Calculated properties

Within N12, the neutral helium interstitial in YGa₃ in C2/m, #12 (periodic cell with 36 atoms) is found to have an electronic DOS in a window of about ±0.4 eV centered on the Fermi energy of 0.325 states/eV per atom. Within r²SCAN, the (100) facet of CaScTaIr₂ in I-4m2, #119 (8.7 Å thick film) is found to have an average nearest-neighbour interatomic distance of 2.627 Å, a height difference between the highest and lowest nuclei in the film of 6.918 Å and a shortest interatomic distance d_min of 2.419 Å. The (11-20) facet of YHf₂N₃ in P-3m1, #164 (8.1 Å thick film) was studied in GGA-PBEsol, where its surface energy σ equals 2.76 J m-2. Within LDA, Co₂Pt₃Ni in P4/mmm, #123 is found to have an electronic DOS in a window of about ±0.4 eV centered on the Fermi energy of 1.300 states/eV per atom, a spin polarisation of the electronic states near the Fermi level of -35.43 % and a maximum local spin moment of 1.773 μB. The (10-10) surface of SrRuGe3 in P63/mmc (10.6 Å film) was studied in r2SCAN+rVV10, where its work function Φ equals 3.68 eV. Within vdW-DF2, a neutral bismuth-site vacancy (site 1 of 2) in BaBi₄O₆Cl₂ in I4/mmm, #139 (26-atom supercell, referenced to the pure elements) (remark: doubtful: it includes the strain energy of another functional's geometry) is found to have a ΔE_f of 3.42 eV. Within r²SCAN, ScPO3 in R3m (remark: doubtful) is found to have a hole conductivity effective mass (directional harmonic mean) of 8.752 mₑ. A (101)-oriented slab of Sc₂O (slab thickness of about 12 Å) was studied in HSE06, where its electronic DOS in a window of about ±0.2 eV centered on the Fermi energy equals 0.527 states/eV per atom. Within HSE03, a (110)-oriented slab of MgMnAu₂ (about 9 Å thick, with zinc in place of the outermost magnesium) (remark: doubtful) is found to have a work function Φ of 4.44 eV. Within r²SCAN, a neutral indium-site vacancy (6-fold site) in In₃Sn₃Se₈ in R-3m, #166 (periodic cell with 28 atoms) is found to have an electronic DOS in a window of about ±0.4 eV centered on the Fermi energy of 0.443 states/eV per atom. The (010) facet of Ba₂Au₂Sn in Immm, #71 (9.6 Å thick film) was studied in GGA-PBEsol (remark: doubtful), where its electronic DOS in a window of about ±0.2 eV centered on the Fermi energy equals 0.400 states/eV per atom. Within mTASK, a sheet of ZnTe in R-3m (2 layers) is found to have a VBM depth below vacuum of 5.26 eV. When ZnTe (phase not stated) is measured, the ionisation energy is 5.76 eV (photothreshold). Within optPBE-vdW, the (100) facet of PuOBr in P4/nmm, #129 (6.1 Å thick film) (remark: doubtful) is found to have a work function Φ of 3.58 eV. SrYPb₆ in Fm-3m, #225 was studied in GGA-PBEsol (remark: doubtful), where its electronic DOS in a window of about ±0.4 eV centered on the Fermi energy equals 0.445 states/eV per atom. The (100) facet of BaCrS₂ in P4/nmm, #129 (4.5 Å thick film) was studied in HISS (remark: doubtful), where its conduction band minimum below the vacuum level equals 2.48 eV. Ge substituting for Al (site 3 of 3) in GaAl5P6 in P-4m2 (1 in 20) was studied in PET-OMat-S (machine-learned potential), where its substitution energy E_sub equals 1.39 eV. Within r²SCAN, Sc₄TaP₄N in Immm, #71 (remark: doubtful: the cell and its end members may not have kept one structure) is found to have a Sc₄TaN₅–Sc₄TaP₅ mixing energy (Immm endmembers as reference) of 171.2 meV atom⁻¹. Within HSE06, Sn substituting for W (14-fold site) in W in Pm-3n (1 in 32) is found to have a substitution energy E_sub of 1.98 eV. Within r²SCAN, MnCo₄Ni₄ in I4/mmm, #139 is found to have an electronic DOS in a window of about ±0.2 eV centered on the Fermi energy of 0.910 states/eV per atom, a spin polarisation of the electronic states near the Fermi level of -69.50 %, an arithmetic mean of the Voigt and Reuss shear moduli of 89.81 GPa, a polycrystalline Young's modulus (Hill) of 234.2 GPa, a second-order elastic constant C11 of 347.0 GPa and a second-order elastic constant C12 of 70.58 GPa. La substituting for Ca in CaTaAs2 in R-3m (1 in 7) was studied in GGA-PBEsol, where its substitution energy E_sub equals -0.43 eV. CsKNaUCl6 in F-43m was studied in HSE06, where its maximum local spin moment equals 2.912 μB. Within r²SCAN, N substituting for O in SrCu2O2 in I41/amd (25% N) is found to have a M_tot per cell of 1 μB and a maximum local spin moment of 0.308 μB. Au in Fm-3m, #225 was studied in EAM (force field), where its arithmetic mean of the Voigt and Reuss shear moduli equals 30.08 GPa, its polycrystalline Young's modulus (Hill) equals 84.46 GPa, its second-order elastic constant C11 equals 168.8 GPa, its second-order elastic constant C12 equals 135.3 GPa, its second-order elastic constant C44 equals 44.51 GPa and its ν_VRH equals 0.404. As measured, it has a shear modulus of 28 GPa (hard), a Young's modulus of 80 GPa (fcc, 293 K), a C11 of 186 GPa (single crystal, 298 K, adiabatic), a C12 of 157 GPa (fcc), a C44 of 42.6 GPa (single crystal, 300 K) and a Poisson's ratio of 0.42 (fcc). Within r²SCAN, a nitrogen-for-oxygen substitution in LaNbPO in P4/nmm, #129 (1 out of 8) is found to have an electronic DOS in a window of about ±0.4 eV centered on the Fermi energy of 0.379 states/eV per atom. A neutral carbon-site vacancy in Nb₂InC MAX phase (32-atom supercell, referenced to the pure elements) was studied in MACE-MPA-0 (machine-learned potential), where its ΔE_f equals 2.47 eV. Within LDA, the (100) surface of La2AuCu in Pmn21 (9.3 Å film) (remark: doubtful: it includes the strain energy of another functional's geometry) is found to have a surface energy σ of 1.09 J m-2. Within r²SCAN, Ge₂Si₁₃C in Cm, #8 is found to have a lattice parameter along the a axis of 16.44 Å, a lattice constant b of 3.774 Å and a unit-cell parameter c of 12.53 Å. Within GGA-PBEsol, a (100)-oriented slab of Cu₈Al (approximately 8 Å thick, {110} in cubic notation, with silver replacing the outermost copper) (remark: doubtful) is found to have an electronic DOS in a window of about ±0.2 eV centered on the Fermi energy of 0.298 states/eV per atom. Y2CoZn in Fm-3m was studied in MACE-MPA-0 (machine-learned potential), where its lowest q = 0 optical phonon frequency ν_opt (minus sign if imaginary) equals 46.16 1/cm. A neutral Au-on-Ag antisite (6-fold site) in Ag3AuS2 in C2/c (24-atom cell) was studied in r²SCAN, where its largest atomic shift in the host crystal equals 0.234 Å. A neutral O vacancy in Ba2CuO2F in R-3m (42-atom cell) was studied in r²SCAN, where its mean outward relaxation of the nearest neighbours around the defect equals -0.116 Å and its largest atomic shift in the host crystal equals 0.171 Å. Within PET-OMat-S (machine-learned potential), the (100) surface of Mo2Rh2Pt5 in C2/m (12.4 Å film) is found to have a surface energy σ of 2.05 J m-2.